First-principles data

We ran r2SCAN meta-GGA on a near-interface As dangling-bond trap with Al, Ga and In back bonds (one of each) for Al2O3 on As-terminated In0.5Ga0.5As(001) (1.0 Å into the In0.5Ga0.5As from interface 2, the lower As-terminated (001) face of In0.5Ga0.5As against Al2O3, total charge 0, reaction: As• + H2 → As-H + H) (remark: one path at one site in one model; the released atom ends up bonded, not free; the end is hardly a minimum; not checked against measurements) and found that its reverse reaction barrier is 0.02 eV and its reaction energy is 0.75 eV.